DFT results

Calculations on a neutral O vacancy (site 1 of 8) in Mg5Zn3O8 in P3m1 (48-atom cell) with DFT-r2SCAN yield a calculated widest gap near the Fermi level of 1.919 eV and a calculated gap between filled and empty levels of 1.919 eV.

Calculations on a neutral Cl vacancy (5-fold site) in Rb2TaSCl5 in I4mm (36-atom cell) with DFT-HSE06 (remark: doubtful) yield a net spin moment of the cell of 1 μB.

Calculations on a neutral As-on-Co antisite in CoAsS in Pmn21 (24-atom cell) with DFT-PBEsol yield a density of states within about 0.4 eV of the Fermi level of 0.318 states/eV per atom.

Calculations on Sc2Rh4ZnIn in C2/m with DFT-HSE06 yield a density of states within about 0.4 eV of the Fermi level of 0.259 states/eV per atom.

Calculations on Mg5Pd (1 1 0) in P4/mmm (9.1 Å film) with r2SCAN+SOC (remark: doubtful) yield a density of states within about 0.2 eV of the Fermi level of 0.347 states/eV per atom.

With DFT-r2SCAN, we obtain for Zr3VIn2C2 (11-20) in P3m1 (8.1 Å film) a mean distance to the nearest neighbour of 2.321 Å, a distance between the film's outermost nuclei of 6.757 Å and a shortest distance between two atoms of 1.934 Å.

With optPBE-vdW, we obtain for CoRh3As4P4 in P1 an onset of strong absorption (10 per μm) of 1.020 eV, a reflectance at 589 nm of 49.89 %, a refractive index at 589 nm of 5.127, an extinction coefficient at 589 nm of 1.840, a refractive index at 193 nm of 1.496 and an extinction coefficient at 193 nm of 2.438.

Calculations on a Si-on-C substitution in Y2CSe in P6_3/mmc (1 in 8) with r2SCAN+D3(BJ) yield a substitution energy of 0.84 eV.

With DFT-r2SCAN, we obtain for Ti substituting for Ca in CaCu4In in F-43m (1 in 4) a substitution energy of 0.40 eV.

With rVV10, we obtain for a Zr-on-Hf substitution in Hf2PSe2 in R-3m (1 in 14) a substitution energy of -0.23 eV.

With DFT-PBEsol, we obtain for a Pt-on-Ir substitution in half-Heusler TaIrGe (1 in 8) (remark: doubtful) a substitution energy of 0.96 eV.

With r2SCAN+D3(BJ), we obtain for SrYAgSTe2 (0 1 0) in Cmcm (7.1 Å film) (remark: doubtful: it includes the strain energy of another functional's geometry) a surface energy of 0.67 J/m².

Calculations on ZrIn7S8 in Cm (close pair) with DFT-r2SCAN (remark: doubtful: the reference from which the result counts may be unsound) yield an interaction energy of the pair (negative for attraction) of -0.067 eV.

With r2SCAN+SOC, we obtain for ZrAu2Al (1 1 0) in Fm-3m (9.3 Å film) a surface energy of 1.37 J/m².

With HSE12, we obtain for CuAlSeTe in Cc an electron effective mass of 0.15 electron masses.

With PBEsol+SOC, we obtain for a Re-on-Mg substitution in wolframite-type MgMoO4 (1 in 4) (remark: doubtful: the moment doesn't fit the electron count, so bands are partly filled on this k-mesh) a net spin moment of the cell of 0.835 μB, a largest spin moment on one atom of 0.950 μB and a largest orbital moment on one atom, in size of 0.042 μB.

With HISS, we obtain for ZrICl in C2/m a calculated widest gap near the Fermi level of 1.158 eV and a calculated gap between filled and empty levels of 1.158 eV.

With DFT-HSE06, we obtain for the (10-11) surface of MgBe2P2 in P-3m1 (14.0 Å film) an electron affinity of 2.95 eV.

Calculations on ordered Ba0.5Sr0.5O in P4/mmm with PBEsol+D3 yield a volume of 18.7 Å³ per atom.

With DFT-PBEsol, we obtain for HgBi2 (10-11) in P-3m1 (9.4 Å film) a surface energy of 0.32 J/m².

Calculations on Ga2Al2P3As (11-20) in P3m1 (3.9 Å film) with HISS+SOC yield a calculated smallest direct gap of 3.187 eV.

With DFT-r2SCAN, we obtain for HfNi7As2 (1 0 0) in I4/mmm (5.6 Å film) a surface energy of 1.81 J/m².

With DFT-PBEsol, we obtain for LaSc5Zn4 (1 1 0) in P4/mmm (7.0 Å film) a density of states within about 0.2 eV of the Fermi level of 1.269 states/eV per atom.

Calculations on Ba2CuAu3P8 in C2 with DFT (LDA) (remark: doubtful: it includes the strain energy of another functional's geometry) yield a formation energy of -0.36 eV per atom.